Calculated properties

compound, case, theory, remark, reactant-state energy measured from the neutral passivated site and a gas-phase H2O molecule at infinite separation [eV]
Si DB (SiO2≡Si•) near the SiO2/strained Si0.75Ge0.25(110) interface (Si0.75Ge0.25 lattice-matched to Si), "1.4 Å into the amorphous SiO2 from interface 1, total charge 0, reaction: Si-F + H2O → Si-OH + HF", r2SCAN+rVV10, one path at one site in one model; an end point may not be fully relaxed; the reactants have a lower arrangement; not checked against measurements, 0.33
Ge dangling bond with two Ge and one O back bonds near the Ge(001)/HfO2 interface, "0.4 Å into the Ge from interface 2, the lower (001) face of Ge against HfO2, total charge 0, reaction: Ge-H + H2O → Ge-OH + H2", r2SCAN, one path at one site in one model; an end point may not be fully relaxed; may include a change elsewhere in the stack; the path dips below its start; not checked against measurements, -0.01
Si3≡Si• dangling bond near the HfO2/Si(001) interface, "0.7 Å into the Si from interface 2, the lower (001) face of Si against HfO2, total charge 0, reaction: Si-H + H2O → Si-OH + H2", r2SCAN, one path at one site in one model; an end point may not be fully relaxed; not checked against measurements, -0.72